DFT results

With DFT-PBEsol, we obtain for ErZrCo2 (Fm-3m) (remark: without LO-TO splitting) a highest zone-center phonon of 172 cm-1.
With PET-OMat-S+D3(BJ) (machine-learned potential), we obtain for perfluoronaphthalene (C10F8) (remark: without LO-TO splitting) a highest zone-center phonon of 1605 cm-1.